First-principles data

Q: What does DD-RSH-CAM give for Li on Al's site in zinc-blende AlP in F-43m?
A: The Li–P nearest-neighbour bond length for charge -2 is 2.36 Å and the Δr(Li) from the lattice site, q = -2 is 0.05 Å.